Simulation summary

At the DFT-r2SCAN level, L21 AlNbRu2 shows a modulus of elasticity in shear of 135 GPa and a Young's modulus E of 343 GPa.
According to r2SCAN+U, W2Cs3F9 [R3m] has a magnetization of 0.00 T and an energy gain of the FM state over the most stable alternative spin configuration of -274 meV per magnetic atom.
According to r2SCAN+rVV10, PdICl [Pc] has a decomposition energy (negative if stable) of 30 meV per atom.
At the r2SCAN+rVV10 level, ThZr5Cd2 [P4/mmm] shows a ΔHf of -0.03 eV atom⁻¹.
At the r2SCAN+U level, UFe2O6 [P4_2/mnm] shows a net magnetic moment μ of 0.00 μB/atom.
According to r2SCAN+U, brownmillerite AlMnSr2O5 has an energy gain of the FM state over the most stable alternative spin configuration of -9 meV per magnetic atom.
According to DFT-r2SCAN, CsFe2P2O8 [I-4] has a DOS at the Fermi level of 0.769 per eV per atom.
At the DFT-r2SCAN level, Co3PtN [P63/mmc] shows an average volume per atom of 11.0 Å^3/atom.
At the DFT-r2SCAN level, VZr2H6 [I4/mmm] shows a net magnetic moment μ of 0.23 μB/atom.
According to DFT-PBEsol, Ni9TiZr2 [R-3m] has a ΔHf of -0.48 eV atom⁻¹.
According to DFT-r2SCAN, OsK3O6 [P2_1] has a calculated band gap of 1.65 eV.
At the DFT-r2SCAN level, Mn3Co [Immm] shows an average volume per atom of 12.9 Å^3/atom.